DFT results

Q: What does VASP (r2SCAN) give for Ga-doped Si with a dopant concentration of 4×10¹⁴/cm³ and +0.32% strain?
A: The dopant ionization energy is 43.2 meV and the rms radial extent is 2.53 nm.

Task: estimate the effective-mass theory with HSE06 parameters and dopant level result for Si with 4×10¹³ cm⁻³ Al at +0.3% strain.
Answer: dopant ionization energy 44.2 meV and rms radial extent 2.49 nm